DFT results

ωB97M-V/SMD//B3LYP-D4 with no outer waters gives the neutral complex [Ta(C6H4O2)(OH)3(H2O)] in water (distorted octahedral, singlet, ligand bound by 2 phenolic O; ligand, in any protonation state: catecholate) a highest occupied molecular orbital (HOMO) energy of -8.034 eV, a lowest unoccupied MO energy (orbital may be spatially diffuse) of 0.696 eV, a continuum-model energy of solvation of -118.9 kJ mol⁻¹ and a net dipole moment of 6.93 D.

scalar-relativistic LDA gives an isolated neutral Ne–Bi atom pair (spin treatment: unrestricted, state: lowest found) (remark: unlike r2SCAN's) an excess of α over β electrons at an interatomic distance of 2 Å of 1.

r²SCAN gives N on O's site in amorphous In-Ga oxide (In:Ga = 1:5) (at an O site originally bonded to Ga at 1.87 Å, Ga at 1.89 Å, In at 2.13 Å, Fermi level at the conduction band minimum, against ½N2 and ½O2) (remark: a learned potential made the glass; not checked against measurements, and a related check on crystals missed; a single hole may be bound too weakly; one site in one model) an E_f (q = 0) of 4.46 eV.

HSE06 on r2SCAN geometries gives amorphous Si4O5N2 with one added Cu atom (averaged over cells with only the lowest-energy site of each counted) (remark: not checked against measurements; a learned potential made the glass) a transition level ε(+2/+1) measured from the VBM of 0.18 eV.